- α-quartz SiO2, carbon-arsenic pair (C_{Si}–As_{Si}), charge +1, atom: C with 3 O at 1.28 to 1.29 Å, part of the defect: r2SCAN ΔSCF (remark: such values missed their lab check) core-level C 1s binding-energy shift (relative to C on Si's site at charge 0) 0.92 eV, initial-state part of the C 1s shift (relative to C on Si's site at charge 0) 1.07 eV, final-state (screening) part of the C 1s shift (relative to C on Si's site at charge 0) -0.15 eV